Calculated properties

## (010)-oriented Hf3 O20 Ti7 surface (P2/c)
r2SCAN meta-GGA results
surface formation energy: 1.01 J/m²

## (110)-oriented Al3 Cs3 O1 S1 Se4 surface (P1̄)
r2SCAN meta-GGA results
surface formation energy: 0.14 J/m²

## TiSi39C40 (Pm), (201) surface
r2SCAN meta-GGA results
remark: may be polar
surface formation energy: 3.66 J/m²

## (310)-oriented Fe3 Ni1 surface (P4/mmm)
r2SCAN meta-GGA results
surface formation energy: 2.58 J/m²

## (201̄)-oriented O8 Sm1 Tl1 W2 surface (C2/c)
r2SCAN+rVV10 results
surface formation energy: 0.91 J/m²

## (331)-oriented B2 O6 Rb3 Sc1 surface (Fd3̄m)
r2SCAN meta-GGA results
remark: perhaps lowered by a distortion
surface formation energy: 0.59 J/m²

## (001)-oriented Ge4 Ir3 Ni1 surface (Pm), spin polarization neglected
r2SCAN meta-GGA results
surface formation energy: 1.69 J/m²

## (101̄4)-oriented Al3 Ca1 surface (R3̄m)
r2SCAN meta-GGA results
surface formation energy: 0.90 J/m²